* fluorite-type barium dibromide: GGA-PBEsol shear modulus (Hill average) 10.46 GPa, Young's modulus (Hill average) 27.91 GPa, elastic constant C11 49.10 GPa, elastic constant C12 17.68 GPa, elastic constant C44 7.92 GPa
* hexagonal Mg₂PtPb (P6₃/mmc): GGA-PBE (remark: doubtful: it includes the strain energy of another functional's geometry) energy of formation -0.4 eV per atom
* tetragonal CoGa₃ (P4₂/mnm), -2% uniaxial strain along [100]: GGA-PBE density of states within about 0.4 eV of the Fermi level 0.391 states/eV per atom, energy relative to the unstrained cell 3.392 meV/atom, uniaxial stress, positive in tension -3.353 GPa
* orthorhombic Ni₃Ag₃GaBi (Pmm2): PET-OMat-S (machine-learned potential) (remark: without LO-TO splitting) top optical phonon 274 cm⁻¹
* trigonal SnSi₅C₆ (P3m1): PET-OMat-S (machine-learned potential) lowest optical phonon at the zone centre (negative if imaginary) 96.97 cm⁻¹
* SnSi2O6 (C222): HSE06@PBE calculated smallest direct gap 5.148 eV
* orthorhombic ordered Hf₀.₅Ti₀.₅NbSi₂ (Pmmm), at 10 GPa: GGA-PBEsol volume 15 Å³ per atom
* orthorhombic PdNi₆AgIn₄ (Pmm2), +2.25% biaxial strain in the (001) plane, other dimensions held: GGA-PBEsol calculated band gap 0.0 eV
* tetragonal lanthanum lutetium oxide (I4/mcm): vdW-DF volume 15 Å³ per atom
* tetragonal ordered RbSn₀.₅Ge₀.₅I₃ (P4/mmm): PBEsol+D3 volume 42 Å³ per atom
* Mn3PtNi2Sb3 (P3m1): LDA (VWN) net moment 1.3 μB per atom
* Ta3MoSe8 (Immm), at 20 GPa: GGA-PBEsol calculated band gap 0.0 eV